- Ni3Co3Fe2 (Pmmm, #47), uniaxially strained by +2.4% along [100]: PBE computed energy gap 0.00 eV
- GeSb2Se2Te2 (Imm2): PET-OMAD-S (machine-learned potential) E_f -0.09 eV atom⁻¹
- Al2InBN4 (Pm, #6): AM05 computed minimum direct band gap 1.921 eV
- NiCoGeSi (Pmm2, #25), biaxially strained by -1% in the (100) plane: r2SCAN (remark: doubtful: the average over energy may be far from the value at the Fermi level itself, and can even change the other way) average DOS within approximately ±0.2 eV of the Fermi level 0.517 states/eV per atom
- PdCo2V (R-3m, #166): PBE E_f -0.14 eV atom⁻¹
- cubic ZrN: LDA mass per unit volume 7.541 g/cm3, mean nearest-neighbour (NN) spacing 2.263 Å, cell parameter a 4.526 Å, average of the 6 shortest interatomic distances from the Zr site 2.263 Å; vs expt.: density 7.3 g/cm³ (B1, X-ray), a = 4.585 Å (NaCl type, single crystal, neutron diffraction)
- TiLi4O4 (Cmcm, #63), applied [001]–[010] shear of +2.25%: rigid-ion Morse (force field) E_strain 0.665 meV atom⁻¹, shearing stress 0.934 GPa
- Zr2PbBaO6 (P4/mmm, #123), uniaxially strained by -1.6% along [001]: PBEsol cell parameter a 4.179 Å, unit cell dimension c 8.189 Å, mass per unit volume 7.234 g/cm3, mean nearest-neighbour (NN) spacing 2.236 Å, minimum first-shell distance around Zr 2.028 Å, longest Zr–X distance (X = first-shell neighbor) 2.089 Å